| formula | space group | case | theory | remark | semilocal ionisation energy [eV] | semilocal electron affinity [eV] |
|---|---|---|---|---|---|---|
| orthorhombic strontium zirconium oxide (010) surface | Pnma | - | r2SCAN meta-GGA | from the mean of two faces 1.6 eV apart; about 1.6 eV more on a face of like energy | 5.18 | 0.90 |
| ScInN2 | Pmc21 | (110) surface | r2SCAN meta-GGA | - | 4.79 | 2.69 |
| orthorhombic BiScO₄ (010) surface | Cmmm | against: water | r2SCAN+rVV10 | - | 7.77 | 7.00 |
| orthorhombic ZnHfN₂ (010) surface | Pna2₁ | - | r2SCAN+rVV10 | - | 4.47 | 1.58 |